Simulation summary

compound	space group	system	functional	remark	result
Si6C	I-4m2	Ge substituting for Si (site 4 of 7), 8.33% Ge	r²SCAN+SOC	-	density of states within about 0.4 eV of the Fermi energy 0.038 states/eV per atom
TaCuZn2	P4mm	(110) surface, 7.9 Å film	mBEEF	doubtful: it includes the strain energy of another functional's geometry	surface energy per unit area 1.76 J/m2
Cs3TaO4	I-42m	(100) surface, 15.3 Å film	DFT-r2SCAN	-	VBM depth below vacuum 4.76 eV
Ag4Cu3Al	R3m, no. 160	-	SevenNet-0 (machine-learned potential)	without LO-TO splitting	highest Γ-point phonon frequency 311 1/cm